{"formula": "AlMe3 adsorbed on Cu(100), with half a layer of Cl in fourfold hollows (c(2×2))", "case": "coverage 0.99 × 10¹⁴ cm⁻², molecular state", "xc": "r2SCAN+rVV10", "remark": "not checked against measurements", "adsorption energy with respect to half a free trimethylaluminium dimer [eV]": 0.05}
{"formula": "low-density amorphous structure of InGaZnO₄ at 4.75 grams per cubic centimetre", "case": "In atom (bonded to 5 O at 2.08 to 2.22 Å), quenched, defect-free, sample ID 4", "xc": "r2SCAN with semicore states", "remark": "such values missed their lab check, which had only other elements; a learned potential made the glass", "¹¹⁵In C_Q [MHz]": -291}